{"compound": "4H-carborundum", "system": "substitutional Pd impurity at the Si site (Pd_Si), 4H crystal, hexagonal (h) silicon lattice site, Q = +1, electron spin 1/2, roughly C3v defect geometry", "method": "PBEsol on HSE06 geometries", "spin population summed over all C atoms [electrons]": 0.61, "spin population summed over all Pd atoms [electrons]": 0.25, "spin population summed over all Si atoms [electrons]": 0.14}